the gas-phase insertion TiI4 + SiHCl → Ti(SiHClI)I3 by ωB97X-D3(BJ) → Hirshfeld charge on the Ti in the product 0.17 e, Hirshfeld charge on the Si in the product 0.14 e